Calculated properties

[r²SCAN-D4//ωB97X-D3(BJ)] protolytic elimination of CH3CHCH2 from Rh(CH2CHCH2)(CO)2 + CH3SH to form Rh(CH3S)(CO)2 in the gas phase (remark: the same calculation in ωB97M-V missed its lab check on transition metals' reaction enthalpies): enthalpy of reaction at 298 K = 31.6 kJ mol⁻¹
[r²SCAN+rVV10] a-HfO2 surface at a coverage of 6.7 OH/nm², band of the O-H stretch of hydrogen-bonded OH bonded to two Hf (one mode per cell) at the reacting site after the step O-H* + SiMe3(NMe2) → O-SiMe3* + HNMe2, 1.2 nm² cell (remark: such values missed their lab check in r2SCAN+rVV10; one small patch, and a learned potential made the glass; the product may have lower forms; rough for a hydrogen-bonded group): anharmonic frequency (Morse estimate) = 3221 1/cm
[LAK on r²SCAN geometries] 3C-SiC:Cd (F-43m, 1.56% of Si sites, [Cd] = 7.6×10²⁰ cm⁻³), periodic array of neutral dopants, at the undoped r2SCAN lattice, no spin-orbit coupling (remark: not checked against measurements; the valence band edge is ill-defined): calculated mean energy of the in-gap dopant band (majority spin, VBM = 0) = 0.23 eV, calculated lower edge of the majority-spin in-gap impurity band relative to the VBM = 0.13 eV, calculated top of the majority-spin in-gap impurity band relative to the VBM = 0.32 eV, proportion of majority-spin in-gap impurity band states occupied by electrons = 100 %, degree of localisation on Cd of the majority-spin impurity band in the gap = 14 %, projection of the spin-up (majority) in-gap impurity band onto the atoms adjacent to Cd = 34 %
[binary-encounter-Bethe (BEB) theory on G0W0 levels//ωB97X-D3(BJ)] gaseous Ir(PMe3), name: (trimethylphosphine)iridium (remark: not checked against measurements): total electron impact ionisation cross-section at 50 eV = 23.5 Å², total electron impact ionisation cross-section at 70 eV = 23.9 Å², total electron impact ionisation cross-section at 100 eV = 22.6 Å², total electron impact ionisation cross-section at 200 eV = 17.4 Å², total electron impact ionisation cross-section at 500 eV = 9.95 Å², total electron impact ionisation cross-section at 1000 eV = 5.97 Å²
[LAK on r²SCAN geometries] amorphous mixed oxide of indium, gallium and zinc in the atomic proportions 1:4:1, O atom (bonded to 1 In and 2 Ga; 2.72 Å from the defect) at an O vacancy holding one H (charge -1; as H on metal; the missing O was bonded to 1 In and 2 Ga; nearest metals Ga at 1.8 Å, Ga at 2.0 Å, In at 2.5 Å, Zn at 3.3 Å and Ga at 3.4 Å) (remark: such values missed their lab check; a learned potential made the glass; it may ionize in a larger cell; metals trap two of the electrons, and in HSE06 such forms are almost never as stable as charge +1): oxygen-17 quadrupolar coupling C_Q = 4.76 MHz
[HSE06 hybrid DFT] Cu_Ga with added H near the a-HfO2/a-InGaZnO4 interface, 3.1 Å into the amorphous InGaZnO4 from interface 1 (remark: one site in one model; this method missed its lab check): A_iso(63Cu) of the atom with the highest spin population, q = 0 = -384.1 MHz
[r²SCAN on r²SCAN+rVV10 geometries] α-cristobalite SiO2(101) with 4.9 single silanols per nm², Mo atom (in C6H18MoN3; bonded to 3 N, and to O of the surface) of the adsorbed product of the step O-H* + Mo(NMe2)4 → O-Mo(NMe2)3* + HNMe2, coverage 0.61 per nm² (remark: the product may have lower forms): initial-state Bader charge of Mo (no core hole) = 1.88 e, final-state Bader charge of Mo, including the core-hole charge = 1.71 e, core-hole-induced increase in the adsorbate's Bader electron count (overestimates CT) = 0.21
[r2SCAN meta-GGA] MoSi2 in I4/mmm, Fe migration by the vacancy mechanism, on Mo's site, paired with a vacancy of Mo, rich limits set by the pure elements or spontaneous vacancies, ignoring other compounds (remark: this method missed its lab check; may not be converged with the cell's size; an upper bound; diffusion in real samples may be far faster): activation energy for diffusion including vacancy formation in the molybdenum-rich limit = 10.22 eV, activation energy for diffusion including vacancy formation in the silicon-rich limit = 8.81 eV
[DFT (PBEsol)] hydroxylated α-Al2O3(0001) (15.3 bridging OH/nm²), band of the bend of OH bonded to two Al (mixed with the bend of CH bonded to two C; the 4th highest in wavenumber of 4 such; one mode per cell) at the reacting site after the step O-H* + Hf(MeCp)2Me(OMe) → O-Hf(MeCp)2(OMe)* + CH4, 1.4 nm² cell (remark: not checked against measurements; the product may have lower forms; less sure, as it couples to atoms that were held): IIR per cell (E ⊥ surface) = 0.7 km/mol
[HISS] interstitial Cl near the a-SiO2/a-InGaZnO4 interface, 0.1 Å into the amorphous InGaZnO4 from interface 2, bonded to 1 O at charge +1, bonded to 1 In + 1 Si at charge -1 (remark: one site in one model; the same calculation in HSE06 missed its lab check): U_eff (q = 0) = -1.15 eV
[LC-ωPBE-D3(BJ)/SMD//B3LYP-D4 with no outer waters] aqueous F⁻ association ([CeF2(H2O)7]²⁺ + F⁻ = [CeF3(H2O)5]⁺ + 2 H2O) (remark: the same calculation in ωB97M-V/SMD missed its lab check; the method's mean absolute error on like measurements is 10.4 log units): base-10 logarithm of the binding constant K at 25 °C = 26.1
[r2SCAN meta-GGA] non-crystalline In-Ga oxide of metal composition In:Ga = 3:1, O atom (bonded to 1 In and 2 Ga at 1.87 to 2.20 Å), defect-free, quenched sample 5 (remark: such values missed their lab check; a learned potential made the glass): oxygen-17 quadrupolar coupling C_Q = 3.81 MHz, quadrupolar asymmetry = 0.88
[HISS] a Si vacancy near the interface of Si4O5N2 on Si(001), 1.0 Å into the Si from interface 1, at a site bonded to 1 O + 3 Si (remark: one site in one model; the same calculation in HSE06 missed its lab check): (+1/0) charge transition level above the Si VBM = 0.70 eV
[LAK on r²SCAN geometries] amorphous mixed oxide of indium, gallium and zinc in the atomic proportions 3:1:2, O atom (neighbours Zn at 2.02 Å (which has 5 O), In at 2.11 Å (5 O), In at 2.19 Å (5 O), In at 2.21 Å (5 O); 2.55 Å from the defect) at an O vacancy holding two H (charge 0; as two H on metals; the missing O was bonded to 4 In; nearest metals In at 2.1 Å, In at 2.2 Å, In at 2.5 Å, In at 2.5 Å and Ga at 3.6 Å) (remark: such values missed their lab check; a learned potential made the glass): oxygen-17 quadrupolar coupling C_Q = 2.81 MHz, quadrupolar asymmetry = 0.78
[rev-vdW-DF2] the reaction Al(CH3)3* → Al(CH3)2* + CH3* on Al-terminated θ-CuAl2(001) precovered with 1.1 iPr-amd per nm², 1.83 nm² cell, iPr-amd: N,N'-diisopropylacetamidinate (remark: this method puts whole depositions too far uphill): surface reaction energy ΔE, each adsorbate in its own cell = -0.13 eV
[r²SCAN+rVV10] hexagonal cadmium sulphide, Bi incorporated on the Cd sublattice (Bi_Cd): Bader charge on Bi for defect charge state q = +1 = 1.34 e
[HSE06 hybrid DFT] hexagonal lanthana, vanadium incorporated on the La sublattice, charge 0, spin 1, about C3v symmetry, nucleus: O with 1 V at 1.97 Å and 3 La at 2.36 Å, 1.97 Å from the atom with the most spin: ¹⁷O Fermi contact term = 0.78 MHz, anisotropic ¹⁷O hyperfine coupling constant b (A∥ = a + 2b) = 2.74 MHz, quadrupolar coupling constant χ of oxygen-17 = -2.42 MHz, η_EFG = 0.00, Voronoi spin population of the atom = 0.050 electrons, Np↑ − Np↓ in the atom's PAW sphere = 0.026 electrons
[r²SCAN+rVV10] a 6-atom W cluster on bare C54-TiSi2(001), lowest heaped or upright form (remark: the thin slab distorts; the surface is metastable, as it has a lower form): shortest W-W bond length in the cluster = 2.45 Å, distance to the nearest surface Si atom = 2.42 Å, total Bader charge of the cluster = -0.75 e, Σm_Hirshfeld over the cluster atoms (spin only) = 0.0 Bohr magnetons, adhesion energy relative to the free cluster frozen in its supported geometry (positive = bound) = 19.77 eV
[HSE06-D3(BJ) on r²SCAN+rVV10 geometries] bilayer of ZrSSe (Se-Zr-S from the bottom) on GaSe in AbbA AbC stacking, sites lettered from the bottom, anions in capitals, strained to a common lattice (remark: not checked against measurements; sensitive to the layer spacing, which this method didn't relax): relative energy (AbbA BcA stacking taken as zero) = 117.04 meV per unit cell
[rev-vdW-DF2] Langmuir–Hinshelwood step Si3H8* + Br* → SiH3SiH2SiH2* + HBr* on Br-precovered (7.9 Br per nm²), Si-terminated TaSi2(10-12), 1.53 nm² cell (remark: not checked against measurements; the surface itself rearranges; an adsorbed state may be short-lived; it may split as it lands; the layer rearranges into a higher form than its reference, and a lower one may exist; the layer has a lower arrangement that the search missed; may include a further rebuilding of the surface): surface reaction energy ΔE, each adsorbate in its own cell = 0.01 eV
[r²SCAN+rVV10 on rescaled rev-vdW-DF2 geometries] Rh_Mo in Mo3Si(110) (Si-terminated, site depth 4.1 Å) (remark: the same calculation in rev-vdW-DF2 missed its lab check on pure metals): E_f(Rh_Mo) with respect to solid Rh and Mo = 0.64 eV
[r²SCAN with half a core hole] non-crystalline Ga-Zn oxide of metal composition Ga:Zn = 1:1, O atom (of a hydroxyl; neighbours Ga at 1.89 Å (which has 4 O), Ga at 1.92 Å (4 O); H at 0.982 Å; 0.98 Å from the defect) at interstitial H (charge +1; as a hydroxyl; nearest metals Ga at 2.4 Å, Ga at 2.5 Å, Ga at 2.6 Å, Zn at 2.9 Å and Zn at 3.1 Å), 1 eV broadening, energy scale calibrated to ZnO's measured peak (remark: not checked against measurements; a learned potential made the glass; includes a lasting rearrangement of the glass): cross-section at the top of the only O K-edge NEXAFS peak = 1.56 Mb
[DFT (PBEsol)] Al-doped anatase TiO2 with 2 Al substituting for Ti and 1 oxygen vacancy per 32 formula units, lowest arrangement found, stress-free, space group C2/m (remark: not checked against measurements): lowest zone-centre optical mode frequency (95-atom cell, LO–TO splitting neglected) = 63 1/cm, maximum zone-center optical frequency ω_max for the 95-atom cell excluding LO-TO splitting = 927 1/cm
[r2SCAN meta-GGA] non-crystalline In-Ga oxide of metal composition In:Ga = 2:1, O atom (bonded to 2 In and 2 Ga; 3.77 Å from the defect) at an O vacancy holding one H (charge +1; as H on metal; the missing O was bonded to 1 In and 2 Ga; nearest metals Ga at 1.8 Å, Ga at 2.0 Å, In at 2.6 Å, In at 3.3 Å and In at 3.3 Å) (remark: such values missed their lab check; a learned potential made the glass): oxygen-17 quadrupolar coupling C_Q = -2.82 MHz, quadrupolar asymmetry = 0.57